r2SCAN+rVV10 on r2SCAN geometries predicts that an extra Li atom in porous organosilicate glass (SiCOH) with two methyl groups to three Si (total charge +1, EF halfway between the band edges, sample mean over cells with the metal at each cell's lowest-energy site) (remark: not checked against measurements; the glass is a bond-switching model) has a solution energy with bulk lithium as the reference state of -1.38 eV and an E_sol (ref. free Li atom) of -3.00 eV.